Calculated properties

Task: estimate the r2SCAN+rVV10 result for Cr2H3(NH2)3 (space group Cmm2).
Answer: maximum magnetic moment on an individual atom 2.11 μB, spontaneous magnetization 0.00 T and FM stabilisation energy against the most favourable competing order -228.4 meV per magnetic atom

Task: estimate the r2SCAN+U result for CoSc2RuO6 (space group R3).
Answer: maximum magnetic moment on an individual atom 2.60 μB, spontaneous magnetization 0.00 T and FM stabilisation energy against the most favourable competing order -4 meV per magnetic atom